Calculated properties

Compound, Space group, Functional, Result
LaIrZn, P-62m, PET-OMat-S (machine-learned potential), shear modulus (Hill average) 31.25 GPa; Young's modulus (Hill average) 84.21 GPa; elastic constant C11 119.0 GPa; elastic constant C12 65.78 GPa; elastic constant C13 81.34 GPa; elastic constant C33 143.8 GPa
ordered InP0.75Sb0.25, R3m, DFT (PBEsol), shear modulus (Hill average) 26.35 GPa; Young's modulus (Hill average) 68.68 GPa; elastic constant C11 97.52 GPa; elastic constant C12 41.66 GPa; elastic constant C13 33.94 GPa; elastic constant C33 109.5 GPa
RbMnVCl6, P312, SevenNet-l3i5 (machine-learned potential), shear modulus (Hill average) 7.70 GPa; Young's modulus (Hill average) 20.21 GPa; elastic constant C11 35.17 GPa; elastic constant C12 15.60 GPa; elastic constant C13 11.77 GPa; elastic constant C33 20.89 GPa
Y4SiPTeSe, P2/m, PET-OMat-S (machine-learned potential), shear modulus (Hill average) 42.23 GPa; Young's modulus (Hill average) 105.0 GPa; highest zone-centre vibration of the computed cell 302.3 cm⁻¹; energy of mixing from Y4SiPSe2 and Y4SiPTe2 in the P2/m structure 13.75 meV/atom; Poisson's ratio (Hill average) 0.243; longitudinal speed of sound in a polycrystal 4.949 km/s